{"formula": "Cs₄La₄Se₃STe₄", "sg": "R3m", "xc": "PET-OMAD-S (machine-learned potential)", "elastic constant C44 [GPa]": 17.52, "highest zone-centre vibration of the computed cell [cm⁻¹]": 189.3, "energy of mixing from LaCsSeTe and LaCsSTe in the R3m structure [meV/atom]": 0.357, "Poisson's ratio (Hill average)": 0.297, "longitudinal speed of sound in a polycrystal [km/s]": 2.978, "transverse speed of sound in a polycrystal [km/s]": 1.600}
{"formula": "In₈Mg", "sg": "I4/mmm", "xc": "PET-OMAD-S (machine-learned potential)", "remark": "doubtful: it relaxed to a cell whose proportions differ from the given one's by over 8%", "elastic constant C44 [GPa]": 11.74, "Poisson's ratio (Hill average)": 0.428, "longitudinal speed of sound in a polycrystal [km/s]": 2.672, "transverse speed of sound in a polycrystal [km/s]": 0.948, "elastic Debye temperature [K]": 109.8}
{"formula": "FeRuSrO₆", "sg": "P312", "xc": "GGA-PBEsol", "remark": "doubtful", "elastic constant C44 [GPa]": 40.73, "largest spin moment on one atom [μB]": 1.723, "Poisson's ratio (Hill average)": 0.317, "longitudinal speed of sound in a polycrystal [km/s]": 5.820, "transverse speed of sound in a polycrystal [km/s]": 3.012, "elastic Debye temperature [K]": 429.3}
{"formula": "RhLaAsO", "sg": "P4/nmm", "xc": "MACE-MPA-0 (machine-learned potential)", "elastic constant C44 [GPa]": 36.92, "Poisson's ratio (Hill average)": 0.310, "longitudinal speed of sound in a polycrystal [km/s]": 4.464, "transverse speed of sound in a polycrystal [km/s]": 2.343, "elastic Debye temperature [K]": 297.5}
{"formula": "InMg₂NaSe₄", "sg": "I4̄2m", "xc": "PET-MAD-S 1.6 (machine-learned potential)", "elastic constant C44 [GPa]": 19.43, "Poisson's ratio (Hill average)": 0.352, "longitudinal speed of sound in a polycrystal [km/s]": 3.910, "transverse speed of sound in a polycrystal [km/s]": 1.867, "elastic Debye temperature [K]": 205.2}
{"formula": "Co2PdNi", "sg": "P-6m2", "xc": "EAM (force field)", "elastic constant C44 [GPa]": 56.24, "Poisson's ratio (Hill average)": 0.343, "longitudinal speed of sound in a polycrystal [km/s]": 5.130, "transverse speed of sound in a polycrystal [km/s]": 2.509, "elastic Debye temperature [K]": 364.6}
{"formula": "AlN", "sg": "P4₂/mnm", "xc": "vdW-DF-cx", "elastic constant C44 [GPa]": 97.09, "Poisson's ratio (Hill average)": 0.285, "Vickers hardness (empirical estimate) [GPa]": 13.55, "longitudinal speed of sound in a polycrystal [km/s]": 9.840, "transverse speed of sound in a polycrystal [km/s]": 5.397, "elastic Debye temperature [K]": 804.4, "lab value": "AlN (P63mc): Poisson's ratio 0.25 (ceramic, 298 K), Knoop hardness 1200 kgf/mm² (ceramic, 100 g load), longitudinal speed of sound 11.27 km/s; AlN (wurtzite, P63mc): transverse speed of sound 6333 m/s, Debye temperature 950 K (0 K, calorimetric)"}
{"formula": "AgCo", "sg": "P3̄m1", "xc": "MACE-MPA-0 (machine-learned potential)", "elastic constant C44 [GPa]": 33.38, "Poisson's ratio (Hill average)": 0.339, "longitudinal speed of sound in a polycrystal [km/s]": 4.400, "transverse speed of sound in a polycrystal [km/s]": 2.170, "elastic Debye temperature [K]": 295.8}
{"formula": "Ni₅Co₃Ru₂", "sg": "P3m1", "xc": "PET-OMat-S (machine-learned potential)", "elastic constant C44 [GPa]": 78.93, "Poisson's ratio (Hill average)": 0.308}
{"formula": "Sr8Mg", "sg": "I4/mmm", "xc": "PET-MAD-S 1.6 (machine-learned potential)", "elastic constant C44 [GPa]": 12.93, "highest zone-centre vibration of the computed cell [cm⁻¹]": 121.0, "Poisson's ratio (Hill average)": 0.314}
{"formula": "Sr3Al2SnO9", "sg": "P-3m1", "xc": "HSE", "elastic constant C44 [GPa]": 85.27, "Poisson's ratio (Hill average)": 0.277}
{"formula": "ZrScS", "sg": "P4/nmm", "xc": "MACE-MPA-0 (machine-learned potential)", "elastic constant C44 [GPa]": 40.24, "Poisson's ratio (Hill average)": 0.304, "longitudinal speed of sound in a polycrystal [km/s]": 5.451, "transverse speed of sound in a polycrystal [km/s]": 2.893, "elastic Debye temperature [K]": 353.4}
{"formula": "NbTa₃Hf₃C₇", "sg": "I4mm", "xc": "PET-MAD-S 1.6 (machine-learned potential)", "elastic constant C44 [GPa]": 117.9, "Poisson's ratio (Hill average)": 0.229}
{"formula": "Sr₂RaF₆", "sg": "I4/mmm", "xc": "PET-MAD-S 1.6+D3(BJ) (machine-learned potential)", "elastic constant C44 [GPa]": 31.26, "Poisson's ratio (Hill average)": 0.292, "longitudinal speed of sound in a polycrystal [km/s]": 4.272, "transverse speed of sound in a polycrystal [km/s]": 2.316, "elastic Debye temperature [K]": 294.6}
{"formula": "ilmenite-type MgSnO3", "sg": "R-3", "xc": "SevenNet-0 (machine-learned potential)", "elastic constant C44 [GPa]": 56.15, "Poisson's ratio (Hill average)": 0.299, "longitudinal speed of sound in a polycrystal [km/s]": 6.428, "transverse speed of sound in a polycrystal [km/s]": 3.442, "elastic Debye temperature [K]": 503.5}
{"formula": "Ir₂LaGeSi", "sg": "I4mm", "xc": "PET-OMAD-S (machine-learned potential)", "elastic constant C44 [GPa]": 97.46, "Poisson's ratio (Hill average)": 0.241, "longitudinal speed of sound in a polycrystal [km/s]": 4.819, "transverse speed of sound in a polycrystal [km/s]": 2.815, "elastic Debye temperature [K]": 356.4}
{"formula": "CuPd₂Hf", "sg": "I4/mmm", "xc": "SevenNet-0 (machine-learned potential)", "elastic constant C44 [GPa]": 42.47, "Poisson's ratio (Hill average)": 0.416, "longitudinal speed of sound in a polycrystal [km/s]": 4.088, "transverse speed of sound in a polycrystal [km/s]": 1.553, "elastic Debye temperature [K]": 209.4}
{"formula": "AlCuZr", "sg": "P6̄2m", "xc": "EAM (force field)", "remark": "doubtful: it relaxed to a cell whose proportions differ from the given one's by over 8%", "elastic constant C44 [GPa]": 48.20, "Poisson's ratio (Hill average)": 0.373, "longitudinal speed of sound in a polycrystal [km/s]": 5.144, "transverse speed of sound in a polycrystal [km/s]": 2.315, "elastic Debye temperature [K]": 305.5}
{"formula": "MnTi₂Zr", "sg": "P4/mmm", "xc": "PET-OMat-S (machine-learned potential)", "elastic constant C44 [GPa]": 28.51, "Poisson's ratio (Hill average)": 0.356, "longitudinal speed of sound in a polycrystal [km/s]": 5.254, "transverse speed of sound in a polycrystal [km/s]": 2.484, "elastic Debye temperature [K]": 325.8}
{"formula": "NbTi₂CN₂", "sg": "I4mm", "xc": "PET-OMat-S (machine-learned potential)", "elastic constant C44 [GPa]": 137.1, "Poisson's ratio (Hill average)": 0.244, "longitudinal speed of sound in a polycrystal [km/s]": 8.816, "transverse speed of sound in a polycrystal [km/s]": 5.130, "elastic Debye temperature [K]": 777.3}
{"formula": "ZnCd₄S₅", "sg": "R3m", "xc": "PET-OMat-S+D3(BJ) (machine-learned potential)", "elastic constant C44 [GPa]": 15.26, "Poisson's ratio (Hill average)": 0.365, "longitudinal speed of sound in a polycrystal [km/s]": 4.260, "transverse speed of sound in a polycrystal [km/s]": 1.961, "elastic Debye temperature [K]": 228.1}
{"formula": "Ta2WMo", "sg": "P4mm", "xc": "PET-OMAD-S (machine-learned potential)", "elastic constant C44 [GPa]": 69.08, "Poisson's ratio (Hill average)": 0.352, "longitudinal speed of sound in a polycrystal [km/s]": 4.439, "transverse speed of sound in a polycrystal [km/s]": 2.119, "elastic Debye temperature [K]": 278.6}
{"formula": "Al₂Mo₃W₃", "sg": "R32", "xc": "PET-MAD-S 1.6 (machine-learned potential)", "elastic constant C44 [GPa]": 161.7, "Poisson's ratio (Hill average)": 0.220, "longitudinal speed of sound in a polycrystal [km/s]": 5.713, "transverse speed of sound in a polycrystal [km/s]": 3.423, "elastic Debye temperature [K]": 453.9}
{"formula": "Ti4Pt5Zn", "sg": "P4/mmm", "xc": "SevenNet-l3i5 (machine-learned potential)", "elastic constant C44 [GPa]": 55.45, "Poisson's ratio (Hill average)": 0.388, "longitudinal speed of sound in a polycrystal [km/s]": 4.018, "transverse speed of sound in a polycrystal [km/s]": 1.721, "elastic Debye temperature [K]": 232.0}
{"formula": "SmNi4Sn2", "sg": "I4/mcm", "xc": "MACE-MPA-0 (machine-learned potential)", "elastic constant C44 [GPa]": 49.12, "Poisson's ratio (Hill average)": 0.382, "longitudinal speed of sound in a polycrystal [km/s]": 4.189, "transverse speed of sound in a polycrystal [km/s]": 1.829, "elastic Debye temperature [K]": 240.6}
{"formula": "Al₃CoRh₂", "sg": "P4/mmm", "xc": "MACE-MPA-0 (machine-learned potential)", "elastic constant C44 [GPa]": 120.1, "Poisson's ratio (Hill average)": 0.272, "longitudinal speed of sound in a polycrystal [km/s]": 6.829, "transverse speed of sound in a polycrystal [km/s]": 3.820, "elastic Debye temperature [K]": 539.7}
{"formula": "Al₄NiCoRu₂", "sg": "I4/mmm", "xc": "SevenNet-l3i5 (machine-learned potential)", "elastic constant C44 [GPa]": 55.97, "Poisson's ratio (Hill average)": 0.353, "longitudinal speed of sound in a polycrystal [km/s]": 6.288, "transverse speed of sound in a polycrystal [km/s]": 2.999, "elastic Debye temperature [K]": 428.5}
{"formula": "NaAu3TiTe4", "sg": "P-43m", "xc": "GGA-PBEsol", "elastic constant C44 [GPa]": 3.01, "Poisson's ratio (Hill average)": 0.442}
{"formula": "Cu₄NiCo", "sg": "P3m1", "xc": "PET-OMat-S (machine-learned potential)", "elastic constant C44 [GPa]": 49.88, "Poisson's ratio (Hill average)": 0.330, "longitudinal speed of sound in a polycrystal [km/s]": 5.171, "transverse speed of sound in a polycrystal [km/s]": 2.606, "elastic Debye temperature [K]": 386.0}
{"formula": "RuTaLiSi", "sg": "F4̄3m", "xc": "GGA-PBEsol", "elastic constant C44 [GPa]": 138.2, "Poisson's ratio (Hill average)": 0.289, "longitudinal speed of sound in a polycrystal [km/s]": 5.814, "transverse speed of sound in a polycrystal [km/s]": 3.165, "elastic Debye temperature [K]": 442.6}
{"formula": "SnBe₂SiSb₄", "sg": "I4̄", "xc": "r²SCAN", "elastic constant C44 [GPa]": 46.18, "Poisson's ratio (Hill average)": 0.224, "longitudinal speed of sound in a polycrystal [km/s]": 4.592, "transverse speed of sound in a polycrystal [km/s]": 2.739, "elastic Debye temperature [K]": 302.9}
{"formula": "chalcopyrite ZnGeSb₂", "xc": "DFT-LDA", "elastic constant C44 [GPa]": 38.94, "highest zone-centre vibration of the computed cell [cm⁻¹]": 233.9, "Poisson's ratio (Hill average)": 0.283, "longitudinal speed of sound in a polycrystal [km/s]": 4.200, "transverse speed of sound in a polycrystal [km/s]": 2.311, "elastic Debye temperature [K]": 253.9}